Task: estimate the r2SCAN with a full core hole result for an O atom (neighbours Ga at 1.97 Å (which has 5 O), Zn at 2.12 Å (5 O), In at 2.19 Å (5 O), In at 2.23 Å (6 O)) in amorphous oxide with a metal composition of In:Ga:Zn = 4:1:1 (quenched structure 4, no defects, broadening of 1 eV, energy axis shifted so the ZnO peak matches experiment) (remark: not checked against measurements; a learned potential made the glass).
Answer: O K-edge XAS peak cross-section (1st of 5 peaks) 0.71 Mb, oxygen K-edge photoabsorption cross section at peak 2 of 5 0.81 Mb, maximum cross-section of the 3rd of 5 peaks in the O K-edge absorption spectrum 0.89 Mb, O K-edge NEXAFS peak height (absolute cross section, 4th of 5 peaks) 0.88 Mb and O K-edge NEXAFS peak height (absolute cross section, 5th of 5 peaks) 0.39 Mb

Q: What does transition-state theory on r2SCAN+rVV10 give for the reaction Mo(CO)6 → Mo(CO)5* + CO* at a full inhibitor layer of benzaldehyde (bound by benzaldehyde → C7H5O* + ½ H2; 2.0 per nm²), less one molecule per cell, on bare W(110) (1.48 nm² cell, gas at 10 Pa) (remark: not checked against measurements; from a constrained structure, not a true saddle; with estimated vibrations)?
A: The log₁₀ of the Arrhenius prefactor for the surface reaction starting from the adsorbed state, in s⁻¹, at 250 °C is 13.1 and the log10(k/s⁻¹) from the adsorbed state at 250 °C is 12.5.

Task: estimate the HSE06 on r2SCAN geometries result for an H atom (of a hydroxyl; nearest O at 0.978 and 1.95 Å; its O has Zn at 2.02 Å (which has 5 O), Zn at 2.19 Å (4 O), In at 2.21 Å (5 O)) at interstitial H (charge +1; as a hydroxyl; nearest metals Zn at 2.3 Å, Ga at 2.5 Å, In at 2.7 Å, Zn at 2.8 Å and Ga at 3.0 Å) in amorphous oxide with a metal composition of In:Ga:Zn = 1:2:1 (remark: such values missed their lab check, which had only other elements; a learned potential made the glass; includes a lasting rearrangement of the glass).
Answer: ²H NMR quadrupolar coupling parameter C_Q 0.254 MHz and quadrupolar asymmetry 0.05

Task: estimate the ωB97X-D3(BJ) result for gaseous AlH3(AsH3)⁺ (doublet, cation of: (arsine)trihydridoaluminium).
Answer: Hirshfeld partial charge on aluminum 0.53 e, minimum Hirshfeld atomic charge among terminal H atoms on the central Al -0.09 e, highest Hirshfeld charge on a terminal H atom bonded to the central Al 0.01 e, Hirshfeld charge on the arsine ligand 0.54 e, Hirshfeld spin population on the Al atom 0.38 and min. Hirshfeld spin pop. per terminal H on central Al 0.00

Task: estimate the transition-state theory on optB88-vdW//r2SCAN+rVV10 result for the reaction C6H6N* + H2 → aniline + H* at a full inhibitor layer of aniline (bound by aniline + OH* → C6H6N* + H2O; 3.9 per nm²) on amorphous Ta2O5 with 4.7 OH per nm² (1.27 nm² cell, gas at 10 Pa) (remark: r2SCAN+rVV10 missed its lab check on layers' densities and losses; one patch of a glass that a learned potential made; the slab has a lower form).
Answer: Arrhenius activation energy Ea with the adsorbed state as initial state, T = 250 °C 1.32 eV, log10(k/s⁻¹) from the adsorbed state at 250 °C -1.2, base-10 logarithm of the reverse rate coefficient in s⁻¹ at 250 °C 10.2, Arrhenius activation energy for desorption of the gaseous product at 250 °C 0.73 eV, 250 °C desorption rate constant of the gaseous product, as log10(k/s⁻¹) 11.2 and base-10 logarithm of the reactive sticking coefficient, 250 °C -15.4

Task: estimate the HSE06-D3(BJ)//r2SCAN+rVV10 with a CCSD(T) cluster correction result for the reaction O-MoCl3(OH)* + H2O → O-MoCl2(OH)2* + HCl (co-reactant's ligand exchange; following O-H* + MoCl5 → O-MoCl4* + HCl and then O-MoCl4* + H2O → O-MoCl3(OH)* + HCl; the grafted Mo is bonded to one O of the surface) on α-cristobalite SiO2(101) with 4.9 single Si-OH groups per nm² (slab model with a 1.63 nm² lateral cell) (remark: not checked against measurements).
Answer: adsorption energy before reaction (negative if bound) -1.05 eV, energy of the separated products relative to the separated reactants 0.21 eV, reaction energy ΔE, separated reactants → adsorbed products (before desorption) -0.28 eV and energy required to desorb the gaseous product 0.48 eV

Q: What does LAK on r2SCAN geometries give for a Zn atom (bonded to 4 O; 3.95 Å from the defect) at an O vacancy (charge 0; the missing O was bonded to 2 Ga and 1 Zn; nearest metals Ga at 1.3 Å, Ga at 1.7 Å, Zn at 2.3 Å, Ga at 3.1 Å and Zn at 3.1 Å) in amorphous oxide with a metal composition of In:Ga:Zn = 1:3:6 (remark: such values missed their lab check; a learned potential made the glass)?
A: The ⁶⁷Zn quadrupolar coupling constant C_Q is 20.9 MHz.

Task: estimate the r2SCAN+rVV10//rev-vdW-DF2 result for Co/Si-terminated CoSi2(110) with adsorbed CH3CNCH2 (remark: the same calculation in rev-vdW-DF2 missed its lab check).
Answer: reaction energy to form it from the gases CH4, NH3 and H2 2.88 eV

Task: estimate the r²SCAN result for tetragonal-phase ZrO2 with space group P42/nmc (film constrained in plane to the (001) net of the polar phase, biaxially strained by +1%, in its own energetically favored orientation) (remark: the same calculation in r2SCAN+rVV10 missed its lab check).
Answer: εr^S (static, mean) 73.9, strain-clamped static relative permittivity normal to the film, fourfold axis perpendicular to the film normal 98.1, smallest principal value of εr^S (static) 17.4, second-largest principal static permittivity at constant strain 98.0 and largest principal static relative permittivity ε^S 106.2

Q: What does B2GP-PLYP-D3(BJ)//ωB97X-D3(BJ) give for the gas-phase dissociative electron attachment e⁻ + SiMe(vinyl) → Si(vinyl)⁻ + CH3 (remark: not checked against measurements)?
A: The 0 K thermochemical limit for the reaction is 2.07 eV.

Q: What does optB88-vdW//rev-vdW-DF2 give for Ni/Si-terminated NiSi(111) with adsorbed HI (remark: the same calculation in rev-vdW-DF2 missed its lab check; some starts fell apart, so it may be short-lived)?
A: The adsorption energy, with more negative values meaning stronger binding is -0.42 eV.

Task: estimate the harmonic transition-state theory on rev-vdW-DF2 result for the Cu(111) surface reaction CF3COCHCOCF3(ad) → CF2C(O)CHC(CF3)O(ad) + F(ad) (hfac: hexafluoroacetylacetonate) (remark: this method missed its lab check on barriers).
Answer: lg(k_fwd/s⁻¹) at 200 °C 3.3, lg(k_fwd/s⁻¹) at 300 °C 4.9, lg(k_fwd/s⁻¹) at 400 °C 6.0 and log10(k_rev/s⁻¹) at 300 °C, per site at unit coverages 6.0

Task: estimate the r2SCAN+rVV10 result for a surface Mg atom (bonded to 5 O, and to O of the adsorbate; 1.1 Å below the adsorbate-free surface's top heavy atom; one of 3 alike) beside reacted atomic O (turned into HO2 (with OH from the slab, on Mg)) on MgO(111) (hydroxylated, bridging OH: 13.1 nm⁻²) (adsorbed at an areal density of 1.09/nm²) (remark: other products may be lower).
Answer: shortest Mg–O bond 2.01 angstrom, Mg-O bond length (max) 2.11 angstrom and interatomic distance of the Mg-O bond (substrate to adsorbate) 2.02 angstrom

Q: What does HSE06 on r2SCAN+rVV10 geometries give for a free-standing (001) slab of tetragonal (P42/nmc) HfO2 with 6 cation layers (indices referred to a 3.6 × 3.6 × 5.2 Å cell, 1 × (2 N substituting for 3 O) per 25 Å² surface cell on each side) (remark: not checked against measurements)?
A: The energy of the parent bulk crystal relative to the bulk monoclinic (P21/c) phase is 154.7 meV per cation.

Q: What does r2SCAN+rVV10//rev-vdW-DF2 give for the reaction Cu(acac)2* → Cu(acac)* + acac* on Al-terminated θ-CuAl2(001) precovered with 1.1 acac per nm² (1.83 nm² cell, acac: acetylacetonate) (remark: the same calculation in rev-vdW-DF2 missed its lab check on clean surfaces' barriers; the barrier may be far too high, as the path may not begin at the reactant's lowest pose; the surface itself rearranges)?
A: The TS energy vs. gas-phase reactant is -3.44 eV.

Q: What does PBEsol give for MnP-type GePd [#62] (r2SCAN-relaxed structure, b < a < c)?
A: The ballistic conductance per unit area across the (111) plane is 0.515 ×10¹⁵ S/m².